DFT results

Crystal & Space group & Method & Remark & Formation energy [eV/atom] & measured \\
\hline
S$_3$Se$_3$Sn$_2$Ti & R3 & DFT (r2SCAN) & doubtful: it includes the strain energy of another functional's geometry & -0.71 & - \\
AgH$_6$KRbRh & P3m1 & r2SCAN+D3(BJ)-ATM+SOC & - & -0.30 & - \\
CHfNb & P3m1 & PET-MAD-S 1.6 (machine-learned potential) & - & -0.73 & - \\
BiNbO$_4$ (bismuth niobate) & Cmc2$_1$ & SevenNet-0 (machine-learned potential) & - & -2.09 & - \\
Ge$_9$Si & Cm & DFT (r2SCAN) & - & 0.00 & - \\
FrK2F3 & P-3m1 & hybrid DFT (HSE06) & - & -2.70 & - \\
N$_6$Ta$_3$TiZr$_2$ & R32 & BLYP & - & -1.52 & - \\
AlCMn$_4$ & I422 & SevenNet-l3i5 (machine-learned potential) & - & 0.19 & - \\
As$_2$PdTi$_6$ & P$\bar{6}$2m & PET-OMat-S (machine-learned potential) & - & -0.63 & - \\
CuPd$_2$Sn$_4$ & R$\bar{3}$m & DFT-PBEsol & - & -0.35 & - \\
GaAlBAs3 & P3m1 & DFT-PBEsol & - & -0.06 & - \\
LuMg$_3$ & Fm$\bar{3}$m & hybrid DFT (HSE06) & - & -0.04 & - \\
Cu$_2$InNi & I$\bar{4}$m2 & vdW-DF & doubtful: it relaxed to a cell whose proportions differ from the given one's by over 8% & 0.05 & - \\
AlRu$_3$Ti$_2$ & Cmmm & r2SCAN+SOC & - & -0.85 & - \\
As$_2$Ga$_3$Sb & Pmn2$_1$ & PET-MAD-S 1.6 (machine-learned potential) & - & -0.36 & - \\
Ti6Si2C & P4/mmm & DFT (r2SCAN) & - & -0.59 & - \\
AlFe$_2$Mn$_4$Pb & I4/mmm & DFT (r2SCAN) & doubtful & 0.09 & - \\
AlB$_4$N$_5$ & I$\bar{4}$m2 & hybrid DFT (HSE06) & - & -1.13 & - \\
TiZn$_4$Zr & Pmmm & SOGGA & doubtful: it includes the strain energy of another functional's geometry & -0.24 & - \\
AuCdZr$_2$ & P4mm & SevenNet-0 (machine-learned potential) & - & -0.30 & - \\
NbWS4 & Amm2 & r2SCAN+D3(BJ) & - & -1.12 & - \\
AcLaS$_4$Tl$_2$ & P2/m & hybrid DFT (HSE06) & - & -1.67 & - \\
SnC5Si2 & I-4 & r2SCAN+SOC & doubtful: it includes the strain energy of another functional's geometry & 0.48 & - \\
I$_6$K$_2$ScTl & R3 & PET-OMAD-S (machine-learned potential) & - & -1.33 & - \\
Sb$_3$ScSeTe$_5$ & R3m & PET-OMAD-S (machine-learned potential) & doubtful: it includes the strain energy of another functional's geometry & -0.42 & - \\
AlCaSi & P4/nmm & hybrid DFT (HSE06) & doubtful: it includes the strain energy of another functional's geometry & -0.30 & - \\
AlSb (aluminum antimonide) & - & DFT-PBEsol & - & -0.12 & formation enthalpy -50.2 kJ/mol (zincblende, 300 K) \\
Ge$_5$S$_2$Se$_3$ & I4/mmm & hybrid DFT (HSE06) & - & -0.13 & - \\
AlBaZn$_3$ & I4mm & optB88-vdW & - & -0.26 & - \\
BeZn3SeS3 & Pmm2 & r2SCAN+D3(BJ) & - & -1.01 & - \\
PbZrO$_3$ (lead zirconate) & R$\bar{3}$c & MACE-MPA-0+D3(BJ) (machine-learned potential) & - & -2.64 & - \\
BaCdSe$_4$Ti & P4/nbm & DFT (r2SCAN) & - & -1.45 & - \\